Computed values

DFT-HSE06 run on Zr8Al2C3N3 (P-3m1), neutral N vacancy (site 1 of 2), 48-atom cell finished: electronic DOS in a window of about ±0.4 eV centered on the Fermi energy = 0.271 states/eV per atom
DFT-r2SCAN run on Ni₃PdAl₄ (R3, No. 146) finished: electronic DOS in a window of about ±0.4 eV centered on the Fermi energy = 0.345 states/eV per atom, E_mix (ref. PdAl and NiAl, both P213) = 25.43 meV atom⁻¹